Simulation summary

Calculations on AsS$_2$Sb$_2$ (C2/m, No. 12) (+1.5% biaxial strain in the (100) plane) with LDA yield a calculated smallest valence-to-conduction band gap at the same k-point of 0.370 eV.